Computed values

When gaseous SiCl2(OSiMe3) (name: dichloro(trimethylsiloxo)silicon) is calculated with ωB97X-D3(BJ), the vibrational zero-point energy is 3.278 eV.

We ran ωB97X-D3(BJ) on gaseous In(OiPr) (name: isopropoxoindium) and found that its vibrational zero-point energy is 2.652 eV.